Calculated properties

HSE06 predicts that the Fe-Hf pair (Fe_Ga–Hf_Ga) in beta-Ga2O3 (charge +1, spin 5/2, on the Ga site with 6 O at a mean 2.00 Å and the Ga site with 6 O at a mean 2.00 Å, about C1 symmetry, nucleus: Ga with 4 O at 1.83 to 1.86 Å, 3.29 Å from the atom with the most spin) (remark: the isotropic part lacks core polarization) has a ⁶⁹Ga isotropic hyperfine coupling of 5.35 MHz and a Ga-69 dipolar hyperfine constant A_dip (A∥ = A_iso + 2A_dip) of 0.83 MHz.